First-principles data

PBEsol predicts that LaGe2TaO6 (C2/m) has a CBM effective mass of 0.54 m_0.
PBEsol predicts that ordered TiPtGe0.6Si0.4 (R3m, no. 160) has a CBM effective mass of 0.53 m_0.